DFT results

According to DFT-PBEsol, the band of the antisymmetric Mo-Cl stretch of Cl bonded to Mo (one mode per cell) at the reacting site after the step O-H* + MoCl5 → O-MoCl4* + HCl on Q³ α-cristobalite SiO2(101) surface (4.9 SiOH nm⁻²) (1.6 nm² per periodic cell) (remark: the product may have lower forms) has a mean length of the stretching bonds of 2.236 Å.